Computed values

Task: estimate the GGA-PBEsol result for TaIr3Al2 in P4/mmm, no. 123 (5 GPa).
Answer: volume 13.8 Å³ per atom